With r²SCAN+D3(BJ)-ATM, we obtain for a copper substitutional on calcium (CuCa) in Sr4CaO5 (space group I4/m, no. 87) (1 in 4) a total spin magnetic moment of the cell of 1 μB and a maximum spin magnetic moment on a single atom of 0.611 μB.
With HSE12s, we obtain for a bromine substitutional on selenium (BrSe) (next to 3 Sn) in TaSn3S4Se4 (space group P2/m, no. 10) (1 in 8) a N(E) within ~0.4 eV of E_F of 0.238 states/eV per atom.
Calculations on a nickel substitutional on gold (NiAu) in delta-AuSn (1 in 16) with r²SCAN yield a substitutional energy of 0.0 eV.
Calculations on the (010) surface of Fe2Pt2PdNi (space group Cm, no. 8) (5.7 Å film) with GGA-PBEsol yield a work function of 5.1 eV.